{"formula": "SiC", "sg": "F-43m, no. 216", "case": "Hf substituting for Si at an extrinsic stacking fault (ESF) on (111), in the q = 0 charge state", "xc": "PBEsol on r2SCAN geometries", "remark": "not checked against measurements", "E_seg at the site nearest the fault plane, negative for binding [eV]": -0.150}
{"formula": "Ru", "sg": "P63/mmc", "case": "Ag on Ru's site at the I2 stacking fault on (0001)", "xc": "r2SCAN meta-GGA", "remark": "not checked against measurements; the reference site may not be converged", "E_seg at the site nearest the fault plane, negative for binding [eV]": -0.652}